Simulation summary

A (11$\bar{2}$0)-oriented surface of ZrTiVN$_3$ (P3m1) (7.6 Å film) was studied in PBEsol, where its work function Φ equals 3.19 eV.
A (100) thin film of TaTiSi$_2$ (about 7 Å thick (on the ordered crystal's own axes), with Nb for the outermost Ti) was studied in PBEsol, where its work function Φ equals 4.18 eV.
A (0 0 1)-oriented surface of B20 cobalt monosilicide (P2$_1$3) (11.0 Å film) was studied in optB86b-vdW, where its work function Φ equals 4.71 eV. Experimentally, CoSi (P213) has a work function of 4.87 eV (polycrystal).
A (001) film of Fe (about 14 Å thick) was studied in PBEsol (remark: doubtful), where its work function Φ equals 4.89 eV.
Within vdW-DF-cx, a (11$\bar{2}$0)-oriented surface of ordered In$_{0.5}$Ga$_{0.5}$Te (R$\bar{3}$m) (6.4 Å film) is found to have a work function Φ of 4.31 eV.
A (10$\bar{1}$0)-oriented surface of TaCu (R$\bar{3}$m) (5.6 Å film) was studied in PBEsol, where its work function Φ equals 4.52 eV.
A (0 1 0)-oriented surface of orthorhombic indium monosulfide (10.7 Å film) was studied in PBEsol, where its work function Φ equals 4.36 eV.
Within vdW-DF-C09, a (0001)-oriented surface of RuCo$_2$ (P$\bar{3}$m1) (6.2 Å film) is found to have a work function Φ of 4.95 eV.
The (10-10) surface of Ga2InN3 (P-3m1) (5.3 Å film) was studied in LDA, where its work function Φ equals 3.80 eV.
A (1 1 0)-oriented surface of AgPdAl$_2$ (Fm$\bar{3}$m) (11.1 Å film) was studied in PBE, where its work function Φ equals 4.55 eV.
Within optB88-vdW, a (1 0 0)-oriented surface of SrCu$_2$Sb$_2$ (P4/nmm) (9.0 Å film) is found to have a work function Φ of 4.19 eV.
Within LDA, a (0 0 1)-oriented surface of CoCu$_2$ (I4/mmm) (11.0 Å film) is found to have a work function Φ of 4.99 eV.